First-principles data

Calculations on Si3Ge3N8 (R3) with MACE-MPA-0 (machine-learned potential) yield a volume of 10.7 Å³/atom. Calculations on monoclinic HfPtTe4 (P2/m) (in the MoPtTe4 lattice) with rev-vdW-DF2 yield a calculated band gap of 0.00 eV.